Calculated properties

Within r2SCANh, CuGaTeSe [Cc, no. 9] (remark: doubtful: it includes the strain energy of another functional's geometry) is found to have a mixing enthalpy with respect to I4̄2d CuGaSe₂ and I4̄2d CuGaTe₂ of 14.53 meV/atom.
Within r2SCANh, Cu₂Ga₂Te₃Se [C2, no. 5] (remark: doubtful: it includes the strain energy of another functional's geometry) is found to have a mixing enthalpy with respect to I4̄2d CuGaSe₂ and I4̄2d CuGaTe₂ of 12.31 meV/atom.